First-principles data

crystal & space group & case & functional & result \\
\hline
Fe6CoPt2Ni (110) surface & P4mm & slab thickness = 5.8 Å & HSEsol & magnetic moment per atom 2.2 μB per atom \\
L12 PdCu3 & Pm-3m & Au substituting for Pd, 1 in 8 & PBEsol & average DOS within approximately ±0.4 eV of the Fermi level 0.342 states/eV per atom \\